With DFT (PBEsol), we obtain for CdZn5S4Te2 [Cm] (remark: doubtful) a static k value of 11.

Calculations on Al2BP2As [P3m1] with DFT (PBEsol) (remark: doubtful) yield a static k value of 11.